DFT results

According to HSE06 hybrid DFT, tetragonal ordered ZnSe0.2Te0.8 (I-4) has an optical absorption threshold at 10 per micron of 3.315 eV, a reflectivity at 589 nm of 23.35 %, a refractive index at a wavelength of 589 nm of 2.870, a 589 nm extinction coefficient of 0.007, a refractive index at a wavelength of 193 nm of 1.740 and a 193 nm extinction coefficient of 2.199.